DFT results

tetragonal potassium magnesium arsenide (K2MgAs2) (#113) by HSEsol → calculated minimum direct energy gap 1.66 eV, volumetric mass density 3.10 g/cm^3, formation energy ΔE_cp relative to the most competing phases 174 meV atom⁻¹